Calculated properties

pristine Ru(0001) slab, band of the Ru-O stretch of O bonded to C and Ru (2 modes per cell) at the reacting site after the step W(CO)6 → W(CO)5* + CO*, 1.0 nm² cell; r2SCAN+rVV10 (remark: not checked against measurements; the product may have lower forms); infrared intensity per cell for polarization perpendicular to the surface: 1.1 km/mol
gas-phase ligand exchange Co(tmeda)Cl2 + AlI3 → Co(tmeda)ClI + AlClI2, tmeda: tetramethylethylenediamine; ωB97X-D3(BJ); r(Co–Cl) of the reacting bond in the first reactant: 2.21 angstrom; Mayer bond index for the Co-Cl bond that reacts in the first reactant: 0.85; atomic charge of Co in the first reactant from Hirshfeld population analysis: 0.26 e; reacting Al-I bond distance in reactant 2: 2.43 angstrom; BO_Mayer(Al–I) of the reacting bond in reactant 2: 1.29; Hirshfeld charge of the aluminum atom in the second reactant: 0.35 e
β-Ga2O3:As (C2/m) with [As] = 3.2×10²¹ cm⁻³ (8.33% of the Ga sites), periodic array of neutral dopants, site beside 6 O, at the undoped r2SCAN lattice, site symmetry m, no spin-orbit coupling; HSE06 on r2SCAN geometries (remark: not checked against measurements); host-core-aligned shift of the valence band maximum (VBM) with doping: -0.104 eV; spectral weight retained by the valence band edge: 93 %; atom-projected weight of As at the valence band edge EV: 0.1 %
clean GaAs(110) surface, Si atom (in H2ISi; bonded to 2 H and I, and to As of the surface) of reacted SiH2I2 (split into H2ISi (on As) and I (on Ga)), coverage 0.74 per nm²; r2SCAN ΔSCF on r2SCAN+rVV10 geometries (remark: its lab check passed, but had no case like this; other products may be lower); Si 2p3/2 core ionization energy (relative to the vacuum level of the surface with no adsorbate, calibrated using one experimental peak): 106.17 eV
amorphous oxide of In and Ga in the atomic ratio 2:1, In atom (bonded to 5 O at 2.02 to 2.28 Å), defect-free, quenched sample 6; HSE06 on r2SCAN geometries (remark: such values missed their lab check, which had only other elements; a learned potential made the glass); ¹¹⁵In C_Q: -113 MHz
wurtzite-structure GaN containing 16.7 at.% magnesium and 16.7 at.% germanium relative to total cations, stress-free, one quasi-random Ga32Mg8Ge8N48 cell, uniform polarization reversal through the layered hexagonal structure; HSE06 on r2SCAN+rVV10 geometries; calculated bandgap (at the transition state): 2.26 eV
amorphous Ga-Zn oxide (Ga:Zn = 1:1), O atom (bonded to 1 Ga and 3 Zn at 1.78 to 2.10 Å), defect-free, quenched sample 6; r²SCAN (remark: such values missed their lab check; a learned potential made the glass); ¹⁷O quadrupolar coupling constant C_Q: -2.40 MHz; EFG asymmetry parameter η: 0.71
amorphous Si3N4 with 4.3 F and 4.3 NH per nm², etch step (*N)2SiF2 + H(g) → (*N)SiF2• + *NH (H• breaking the Si-N back bond, from the N side; once the site has reacted with 1 HF), at a site with one Si that starts bonded to F at 1.58, F at 1.58, N at 1.72 and N at 1.74 Å, whose 1.74 Å bond breaks, 1.16 nm² cell; r2SCAN+rVV10 (remark: its edge-sharing tetrahedra may be unusually reactive; one patch of a glass that a learned potential made; one site of one small amorphous model; the surface is metastable, as it has a lower form); d(N–H) of the new bond in the product: 1.02 angstrom
PF2* → PF* + F* on Al/Ru-terminated RuAl(110); rev-vdW-DF2 (remark: not checked against measurements); ΔEr (each adsorbed species calculated separately): -0.15 eV
reaction Ir(hfac)(CO)2* → Ir(CO)2* + hfac* on Ir(111) precovered with 5.6 CO per nm², 1.61 nm² cell, hfac: hexafluoroacetylacetonate; rev-vdW-DF2 (remark: this method missed its lab check on clean surfaces' barriers; DFT didn't follow the whole path); Ea from the adsorbed reactant: 0.62 eV; TS energy vs. gas-phase reactant: -0.89 eV
trigonal niobium nitride Nb2N (space group P-31m), Sb_Nb center; r²SCAN (remark: not checked against measurements); Sb impurity formation energy, referenced to bulk Sb and bulk Nb: 3.90 eV
system of one P atom and a single unsupported 1H-MoS2 sheet without defects, where it lands; RPBE-D3(0) on r2SCAN+rVV10 geometries; net spin magnetisation: 1 Bohr magnetons
MgAl2O4 (amorphous), reaction Mg-O + HF → Mg-F + H-O of one molecule with one Mg-O bond, lowest found in a search over such bonds; PBE0-D3(BJ) on r2SCAN+rVV10 geometries (remark: the same calculation in r2SCAN+rVV10 missed its lab check on reaction energies; a learned potential made the glass; the search is unsure in glasses with a metal; the attacked bond doesn't fully break; includes a lasting rearrangement of the glass); reaction energy relative to the gas-phase molecule and the pristine glass (negative = exothermic): -1.73 eV
hydroxylated rutile SnO2(110), with 4.7 terminal OH and 4.7 bridging OH per nm², reaction OH* + HCOOH → O2CH* + H2O (surface group's replacement), 1.29 nm² cell; transition-state theory on ωB97M-V//r2SCAN+rVV10 (remark: not checked against measurements; sensitive to the slab's thickness); log10 of the surface reaction rate constant in s⁻¹, starting from the adsorbed state, at 300 °C: 2.4; log10 of the surface reaction rate constant in s⁻¹, starting from the adsorbed state, at 400 °C: 3.9
Si-O bond-breaking step in wet etching of Sn silicate by aqueous HF2⁻ (cluster model SiF3-OSn(OH)3), 3 further explicit waters, etchant at 1 mol/L, associative path; ωB97M-V/SMD//B3LYP-D4 (remark: this method missed its lab check; another path, with a much lower barrier, may be taken instead; the metal has fewer neighbors than in many solids, so may react far more easily than its film; the metal may hold too few waters; forms with a further bridge, which can be much lower, were left out); contribution of the gas-phase electronic energy to Δ‡G at T = 25 °C: -29.8 kJ mol⁻¹; ΔΔG‡_solv (continuum model, 25 °C): 63.4 kJ mol⁻¹; zero-point vibrational energy (ZPVE) contribution to the Gibbs energy of activation at 25 °C: -2.8 kJ mol⁻¹; thermal enthalpy component of the free energy barrier at 25 °C: 0.6 kJ mol⁻¹; -TΔS term in the Gibbs free energy barrier at 25 °C: -3.1 kJ mol⁻¹
InGaZnO4 (amorphous, low density, 5.53 g/cm³), O atom (bonded to 1 In and 2 Ga; 3.04 Å from the defect) at an O vacancy with one H 2.7 Å away (charge -1; as H on metal; the missing O was bonded to 1 Ga and 2 Zn; the metals nearest to the vacant site are Ga at 1.4 Å, Zn at 1.8 Å, Ga at 2.9 Å, Zn at 3.4 Å and Ga at 3.7 Å); LAK on r2SCAN geometries (remark: such values missed their lab check; a learned potential made the glass; metals trap two of the electrons, and in HSE06 such forms are almost never as stable as charge +1); ¹⁷O quadrupolar coupling constant C_Q: 4.73 MHz
hexagonal gallium nitride GaN (space group P6_3mc), lattice Ga atom given an initial recoil energy, wurtzite structure, bonded to 4 N, 192-atom cell at 0 K, kicked about 3° off [000-1], 69° from pointing at a bonded neighbour, on a line that passes 0.2 Å from the N atom 3.2 Å ahead; r2SCAN molecular dynamics; maximum kinetic energy of any atom other than the PKA at a recoil energy of 35.7 eV: 7.0 eV; maximum kinetic energy of any atom other than the PKA at a recoil energy of 42.8 eV: 9.2 eV; maximum kinetic energy of any atom other than the PKA at a recoil energy of 46.9 eV: 10.3 eV; maximum kinetic energy of any atom other than the PKA at a recoil energy of 51.4 eV: 12.4 eV
layered hexagonal (held flat) Al0.67Sc0.33N with C on 4.17% of the anion sites and O on 4.17% of the anion sites, stress-free, one quasi-random Al32Sc16C2N44O2 cell; r2SCAN+rVV10; Al effective coordination number: 4.4; mean bond length around Al: 1.971 angstrom; Sc effective coordination number: 4.8; mean bond length around Sc: 2.111 angstrom; N effective coordination number: 4.5; mean bond length around N: 2.009 angstrom
bixbyite In2O3, Sc–vacancy pair moving on the In sublattice, path: the lowest for long-range travel, charge -3; r²SCAN (remark: a rival form or path lies close; not checked against measurements); minimum eigenvalue of ΔPij = Pij(saddle) − ⟨Pij(ground state)⟩, averaged over orientations, P being the elastic dipole tensor (positive for expansion): -3.8 eV; middle principal value of the elastic dipole difference between the transition state and the orientational average of the ground state, positive for expansion: 0.9 eV; largest eigenvalue of ΔPij = Pij(saddle) − ⟨Pij(ground state)⟩ averaged over orientations (positive for lattice expansion): 9.0 eV
2×1-reconstructed Si(100) slab with both atoms of every dimer singly H-terminated, N atom (in a molecule with no bond to the surface; bonded to 2 C and Ta; N-C 1.44 to 1.45 Å, N-Ta 2.04 Å; one of 4 alike) of intact adsorbed Ta(NMe2)5, coverage 0.85 per nm²; HSE06 ΔSCF on r2SCAN+rVV10 geometries (remark: not checked against measurements); N 1s binding energy shift with respect to N bonded to 2 C and Ta in gaseous pentakis(dimethylamido)tantalum, average of 4 such atoms: -0.87 eV
initially bare HfN(100), after adsorbing 9.8 F per nm², reaction F(g) → F(surface), 0.81 nm² cell; r2SCAN+rVV10 (remark: not checked against measurements; a rebuilt layer, which a real surface needn't reach; r2SCAN+rVV10's magnetism here may be an artefact); ΔEr averaged over coverage from 0 to this value: -6.15 eV
the aqueous cleavage of the Ti-O bond of Ti(OH)3-OTi(OH)3 (a cluster model of TiO2) by HF, 2 further explicit waters, etchant at 1 mol/L, a path on which the metal first binds the new group; ωB97M-V/C-PCM//B3LYP-D4 (remark: this method missed its lab check; includes the metal's uptake of water; the metal may hold too few waters; forms with a further bridge, which can be much lower, were left out); ΔGRC relative to isolated reactants (T = 25 °C): 2.6 kJ mol⁻¹; ΔG of TS1 for Ti-F bond formation at 25 °C with respect to the separate reactants: 15.3 kJ mol⁻¹; G(intermediate) − G(separated reactants) at 25 °C (bond intact, new non-aqua ligand on the metal): -40.6 kJ mol⁻¹; Gibbs free energy change ΔG on going from the separated reactants to the second TS (Ti–O scission) at 25 °C: 21.2 kJ mol⁻¹; ΔGPC relative to isolated reactants (T = 25 °C): -0.7 kJ mol⁻¹
the reaction Rh(MeCp)(chd)* → Rh(cyclo[C(CH2)CHCHCHCH])(chd)* + H* on Rh(111) precovered with 1.3 (MeCp) per nm², 1.57 nm² cell, chd: 1,3-cyclohexadiene; harmonic transition-state theory on r2SCAN+rVV10//rev-vdW-DF2 (remark: the same calculation in rev-vdW-DF2 missed its lab check on clean surfaces' barriers; the slab's lower magnetic state isn't used; may be too fast, as any rise to the separated fragments isn't counted); base-10 logarithm of the forward reaction rate constant in s⁻¹ at 200 °C: 10.2; base-10 logarithm of the forward reaction rate constant in s⁻¹ at 300 °C: 10.6; base-10 logarithm of the forward reaction rate constant in s⁻¹ at 400 °C: 10.9
CoSi-on-CoSi(100) thermal ALD (Co/Si-terminated surface) with CoCp₂, Si2Cl6 and H2 dosed in that order, doses: 10 Pa for 2 s then 100 Pa for 10 s then 100 Pa for 10 s, with 5 s purges; a mean-field microkinetic model on optB88-vdW//rev-vdW-DF2 (worse than guessing on published processes) (remark: this model missed its lab check; growth from the precursor alone may be false; the model has no sink for the precursor's carbon, so any that stays limits growth; some by-products' volatility is assumed; no growth of CoSi; that may be false, as this functional puts deposition too far uphill; the amount may depend on the film's assumed reach); net per-cycle Co growth at 200 °C: 0.00 atoms/nm²; net per-cycle Si growth at 200 °C: 0.00 atoms/nm²